Task: estimate the DFT-PBEsol result for the band of the antisymmetric N-H stretch of hydrogen-bonded NH2 bonded to Si (4 modes per cell) at the reacting site before the step N-H* + Hf(NMe2)4 → N-Hf(NMe2)3* + HNMe2 on β-Si3N4(10-10) surface terminated with 4.5 NH2 and 4.5 NH per nm² (supercell cross-section 1.3 nm²) (remark: not checked against measurements).
Answer: integrated IR absorption intensity per cell, polarised along the surface normal 2.1 km/mol

Task: estimate the DD-PBE0 on HSE06 geometries result for the Te_{Si}-Te_{Si} complex in elemental silicon (Si) (charge +1, spin 1/2, about C3v symmetry, nucleus: Si with 4 Si at 2.35 to 2.36 Å, 5.73 Å from the atom with the most spin, mean of 6 alike) (remark: probably depends on the cell's size; the isotropic part lacks core polarization).
Answer: isotropic HFCC of ²⁹Si -17.2 MHz and anisotropic part b of the silicon-29 hyperfine interaction (where A∥ = a + 2b) -0.31 MHz

Q: What does DFT-r2SCAN give for ZnO (space group P63mc) doped with 2.6×10²¹ cm⁻³ Mo (6.25% of the Zn sublattice) (neutral dopants repeated periodically, r2SCAN lattice constants of the undoped host, site symmetry m (Cs), SOC neglected) (remark: the same calculation in HSE06 missed its lab check; another form is close in energy, and other methods may prefer it)?
A: The optical effective mass along the c axis (undoped host, rigid bands, same electron concentration) is 0.570 m0 and the optical effective mass normal to c of the undoped host at the same electron density in the rigid-band approximation is 0.592 m0.

Task: estimate the RPBE on rescaled rev-vdW-DF2 geometries result for S in place of one Si atom in the top plane of the Ni/Si-terminated NiSi(010) surface (axes b < a < c) (remark: the same calculation in rev-vdW-DF2 missed its lab check on pure metals).
Answer: S-for-Si substitutional energy with μ(S) = E(H2S, gas) − E(H2, gas) and μ(Si) = E(solid Si) per atom -0.35 eV and energy of the impurity at this site relative to the same kind of site 5.0 Å deep (negative means more stable here) -1.79 eV

Q: What does binary-encounter-Bethe (BEB) theory on Hartree-Fock orbitals with an ωB97M-V threshold give for gaseous ScEt2(NH2) (name: amidodiethylscandium) (remark: not checked against measurements)?
A: The rate coefficient for ionization by electron impact (Maxwell–Boltzmann distribution, k_BT_e = 2 eV) is 7.7e-16 m³/s, the rate coefficient for ionization by electron impact (Maxwell–Boltzmann distribution, k_BT_e = 3 eV) is 5e-15 m³/s, the rate coefficient for ionization by electron impact (Maxwell–Boltzmann distribution, k_BT_e = 5 eV) is 2.8e-14 m³/s and the rate coefficient for ionization by electron impact (Maxwell–Boltzmann distribution, k_BT_e = 10 eV) is 1.3e-13 m³/s.

Q: What does HSE06 (relaxed in HSE06) + transition-state theory with r2SCAN prefactors give for a N2_i molecule in a-In-Ga-Zn-O at an In:Ga:Zn atomic ratio of 3:1:2 (mean of void-adjacent sites) (remark: a learned potential made the glass; not checked against measurements; a lower hop is often missed; one hop doesn't show how mobile it is)?
A: The lg of the lowest-barrier N2 hop rate in s⁻¹ at 100 °C and charge 0 is -10.5, the lg of the lowest-barrier N2 hop rate in s⁻¹ at 250 °C and charge 0 is -4.0 and the lg of the lowest-barrier N2 hop rate in s⁻¹ at 400 °C and charge 0 is -0.4.

Task: estimate the r2SCAN+rVV10 result for the etch step (*O)3SiF + CH3F(g) → (*O)2SiF2 + *OCH3 (CH3F breaking the Si-O back bond) on a-SiO2 surface at a coverage of 4.1 F nm⁻² (cleavage of the 1.61 Å bond of the Si initially coordinated by F at 1.56 Å and O at 1.61, 1.62 and 1.64 Å, cell area 1.45 nm²) (remark: one patch of a glass that a learned potential made; one site of one small amorphous model; the surface is metastable, as it has a lower form).
Answer: change in zero-point energy upon adsorption, before reaction 0.04 eV

Task: estimate the rev-vdW-DF2 result for the reaction Ru(acac)2(CO)2* → Ru(acac)2(CO)* + CO* on Al-terminated RuAl(100) precovered with 11.2 H per nm² (1.61 nm² cell, acac: acetylacetonate) (remark: this method missed its lab check on clean surfaces' barriers; it binds differently on the clean surface).
Answer: transition-state energy relative to that on the clean surface, both referenced to the gas phase -1.94 eV

Task: estimate the ωB97M-V/SMD//B3LYP-D4 result for the aqueous cleavage of the Si-O bond of Si(OH)3-OH by water (helped by acetic acid) (3 further explicit waters, etchant at 1 mol/L, associative path) (remark: this method missed its lab check; the change with temperature is unreliable).
Answer: Gibbs free energy of activation ΔG‡ at 80 °C for the greatest climb from the reactants or any previously reached minimum 83.6 kJ mol⁻¹ and log10 of the per-bond transition state theory rate in s⁻¹ at 80 °C in 1 M etchant 0.5

Q: What does rev-vdW-DF2 give for the band of the skeletal bend at Si bonded to two C, N and O (mixed with the antisymmetric Hf-O stretch of O bonded to two Hf and Si; the higher in wavenumber of 2 such; one mode per cell) at the reacting site after the step SiMe2(NMe2)2 → SiMe2(NMe2)* + NMe2* on bare m-HfO2(-111) (supercell cross-section 1.3 nm²) (remark: not checked against measurements; the product may have lower forms; less sure, as it couples to atoms that were held)?
A: The integrated IR absorption intensity per cell, polarised along the surface normal is 5.5 km/mol.

Q: What does HISS give for N on C's site next to a vacancy of C in 4H-SiC (P63mc) (on the hexagonal site of C and the quasi-cubic site of C, net spin 1 μB at charge 0 and 0 μB at charge -1) (remark: such values missed their lab check)?
A: The lattice relaxation energy in charge state 0, starting from the relaxed structure of charge state -1 is 0.55 eV, the Huang-Rhys parameter for charge state 0, from the relaxed geometry of charge state -1 is 11, the effective vibrational energy ħΩ of the charge 0 state along the 0/-1 configuration coordinate is 47 meV, the lattice relaxation energy in charge state -1, starting from the relaxed structure of charge state 0 is 0.59 eV, the Huang-Rhys parameter for charge state -1, from the relaxed geometry of charge state 0 is 10 and the effective vibrational energy ħΩ of the charge -1 state along the 0/-1 configuration coordinate is 52 meV.

Task: estimate the DFT-HSE06 result for a dangling bond on a Ge atom back-bonded to three Ge atoms, with Cl added, near the interface between GeO2 and Ge(001) (distance from interface 2 into the Ge: 1.4 Å) (remark: one site in one model; the site was built around H, so may be tight; a lower structure may be missing; not checked against measurements).
Answer: reaction energy ΔE for passivation with a reservoir of Cl2 molecules (Fermi level in the middle of the germanium band gap, negative when exothermic) -0.66 eV and passivation energy with HCl, releasing 1/2 H2 (negative if exothermic, Fermi level at Ge midgap) 0.32 eV